Task: estimate the HSE06 result for Sr3GaN3 [P63/m, no. 176].
Answer: formation energy from the elements -0.61 eV/atom

Task: estimate the r2SCAN+U+rVV10 result for WICl2 [Cmcm].
Answer: formation energy from the elements -0.71 eV/atom

Q: What does r2SCAN give for Na2LiPb [P4/nmm, no. 129]?
A: The formation energy from the elements is -0.26 eV/atom.

Q: What does r2SCAN+rVV10 give for MnPdI [R3m, no. 160]?
A: The formation energy from the elements is -0.01 eV/atom.

Q: What does r2SCAN give for Na2Fe3O8 [C2/m, no. 12]?
A: The formation energy from the elements is -1.46 eV/atom.

Q: What does r2SCAN give for LiFe2F6 [R3, no. 146]?
A: The formation energy from the elements is -2.67 eV/atom.

Q: What does PBE give for BiVO4 (bismuth vanadate) [R3, no. 146]?
A: The formation energy from the elements is -1.85 eV/atom.

Task: estimate the r2SCAN result for Ru2ZrIn [Fm-3m, no. 225].
Answer: formation energy from the elements -0.45 eV/atom

Measurements on PbS (Fm-3m) find a formation enthalpy of -100.4 kJ/mol, or -0.5203 eV/atom (298 K).
Task: estimate the r2SCANh result for galena (lead sulfide) [Fm-3m, no. 225].
Answer: formation energy from the elements -0.66 eV/atom

Task: estimate the r2SCAN+rVV10 result for La3BiS6 [P21/m].
Answer: formation energy from the elements -2.01 eV/atom

Task: estimate the r2SCAN+U result for NaVMoO6 [Cm, no. 8].
Answer: formation energy from the elements -2.17 eV/atom

Q: What does r2SCAN+U+rVV10 give for ScCrF5 [Pmma, no. 51]?
A: The formation energy from the elements is -3.56 eV/atom.

Q: What does r2SCAN give for NaScSe2 [P3m1, no. 156]?
A: The formation energy from the elements is -1.77 eV/atom.

Task: estimate the r2SCAN+rVV10 result for TeSO5 [P21].
Answer: formation energy from the elements -1.24 eV/atom

Experimentally, Cs2WCl6 (Fm-3m) has a formation enthalpy of -1446 kJ/mol, or -1.665 eV/atom (298 K, combustion calorimetry).
Task: estimate the r2SCAN+U+rVV10 result for vacancy-ordered double perovskite cesium hexachlorotungstate(IV).
Answer: formation energy from the elements -1.74 eV/atom

Task: estimate the r2SCAN+rVV10 result for InC2O4Br3 [C2/m, no. 12].
Answer: formation energy from the elements -1.14 eV/atom